DFT results

According to r²SCAN+rVV10, BiAl2Se4 (bismuth aluminum selenide) (space group P4/nnc, No. 126) has a net magnetic moment of 0.0 μB per atom.